Simulation summary

Task: estimate the r²SCAN result for a Ga atom (bonded to 4 O and 1 H; to 5 O without the defect; 2.08 Å from the defect) at an O vacancy holding two H (charge +2; as one H on metal and a hydroxyl; the missing O was bonded to 2 Ga and 1 Zn; nearest metals Ga at 1.8 Å, Ga at 2.1 Å, Zn at 2.5 Å, Ga at 2.9 Å and Ga at 3.1 Å) in amorphous Ga-Zn oxide (Ga:Zn = 5:1) (remark: not checked against measurements; a learned potential made the glass; without the cell's charged background, about 0.2 eV higher per unit of positive charge; with the core hole its sign may differ).
Answer: initial-state Ga 1s binding-energy shift (relative to its element's mean in the defect-free film) 0.63 eV and initial-state Ga 1s binding-energy shift (relative to the same atom without the defect) 0.64 eV

Q: What does HSE06 give for a near-interfacial O_i defect in the SiO$_{2}$-on-4H-SiC(11$\bar{2}$0) structure (z = 0.8 Å into a-SiO$_{2}$ (z = 0 at interface 1), nearest bonded atoms 2 Si at q = 0 and 2 Si at q = -2) (remark: one site in one model; a metastable level; its rebonding leaves an atom further out short of a bond; the defect moves or rebonds away from this site; its depth differs with its charge; this method missed its lab check; includes rebonding)?
A: The mass-weighted displacement ΔQ between the charge states (0/-1) is 20.9 amu^½ Å.

Task: estimate the r2SCAN ΔSCF on r2SCAN+rVV10 geometries result for a surface Ti atom (bonded to 8 Si, and to O of the adsorbate; 0.2 Å above the adsorbate-free surface's top heavy atom) beside intact adsorbed MoOCl4 on clean (001) face of TiSi$_{2}$ in the C54 structure (0.64 nm⁻² coverage) (remark: its lab check passed, but had no case like this; the thin slab distorts; the surface is metastable, as it has a lower form; partly dissociated, with a bond stretched by over 18%; its calibration, in a metal, may not carry over; at best metastable, as a reacted form is lower).
Answer: core-level Ti 2p3/2 binding energy (from the Fermi level, calibrated to one measured line) 454.12 eV

Task: estimate the PBEsol at r2SCAN's lattice result for the Si-Sr pair (SiZr–SrZr) in monoclinic ZrO$_{2}$ (space group P2$_{1}$/c) (charge -2, C1 symmetry, local vibrational mode: the 2nd highest of 3, mainly a stretch of O-Si) (remark: its lab check passed, but had no case like this; the structure may be metastable in r2SCAN).
Answer: harmonic wavenumber 893 cm-1

Task: estimate the HSE06 on r2SCAN+rVV10 geometries result for Sc- and P-codoped o-Hf$_{0.5}$Zr$_{0.5}$O$_{2}$ (Pca2₁), Sc at 9.38% and P at 9.38% of the cation sublattice (stress-free, Hf$_{13}$Zr$_{13}$Sc$_{3}$P$_{3}$O$_{64}$ SQS supercell, one configuration) (remark: not checked against measurements).
Answer: computed band gap (counting any defect levels) 5.43 eV

Q: What does r2SCAN molecular dynamics give for one impact of a neutral 15 eV Ar atom on bare a-Al$_{2}$O$_{3}$ surface (perpendicular incidence, impact site 0.1 Å from the centre of the largest hollow among the top atoms, path missing O (1.6 Å below the top) by 0.60 Å and Al (1.7 Å below the top) by 1.78 Å, slab temperature 0 K, depth origin at the host's highest atom, increasing downward) (remark: one trajectory, not a mean; a learned potential made the glass)?
A: The gain in potential energy (at 110.6 fs) is 7.93 eV, the gain in potential energy (at 131.6 fs) is 7.11 eV, the gain in potential energy (at 149.6 fs) is 6.19 eV, the gain in potential energy (at 167.6 fs) is 5.43 eV, the gain in potential energy (at 185.6 fs) is 4.81 eV and the gain in potential energy (at 227.6 fs) is 4.34 eV.

Task: estimate the r²SCAN result for an O atom (bonded to 2 Ga and 1 Zn; 2.77 Å from the defect) at an O vacancy (charge +2; the missing O was bonded to 1 In, 1 Ga and 1 Zn; nearest metals Zn at 1.8 Å, In at 2.3 Å, Ga at 2.5 Å, Ga at 3.5 Å and In at 4.0 Å) in amorphous InGaZnO4 of low density (5.24 g/cm³) (remark: such values missed their lab check; a learned potential made the glass; includes a lasting rearrangement of the glass).
Answer: quadrupole coupling C_Q of ¹⁷O 4.95 MHz and field-gradient asymmetry η 0.32

Task: estimate the transition-state theory on rev-vdW-DF2//r2SCAN+rVV10 result for the reaction CBr4(g) → CBr3* + Br* (dissociative adsorption) at two atoms of one trimer (bare As and bare As) on GaAs(111)B-2×2 free of foreign adsorbates (A = 1.66 nm² per surface cell) (remark: r2SCAN+rVV10 missed its lab check on barriers; a structure isn't fully relaxed; the path was followed in a higher electronic state).
Answer: log10 of the rate of crossing the barrier in s⁻¹ (from the gas at 1 Torr, per free site, 400 °C) -3.7, log10 of the rate of crossing the barrier in s⁻¹ (from the gas at 1 Torr, per free site, 550 °C) -2.6, log10 of the rate of crossing the barrier in s⁻¹ (from the gas at 1 Torr, per free site, 700 °C) -1.8, log10 of the rate constant of crossing the barrier in s⁻¹ (from the adsorbed state, 400 °C) 4.3, log10 of the rate constant of crossing the barrier in s⁻¹ (from the adsorbed state, 550 °C) 5.9 and log10 of the rate constant of crossing the barrier in s⁻¹ (from the adsorbed state, 700 °C) 7.1